| compound | space group | system | theory | defect formation energy at the valence band maximum (q = +1) [eV] | defect formation energy at the valence band maximum (q = 0) [eV] | defect formation energy at the valence band maximum (q = -1) [eV] |
|---|---|---|---|---|---|---|
| YCuOSe | P4/nmm, tetragonal | substitutional Zr on the Y site (Zr$_\text{Y}$), under the most favorable growth conditions for the defect | r2SCAN with HSE06 band edges | -0.42 | 1.37 | 3.33 |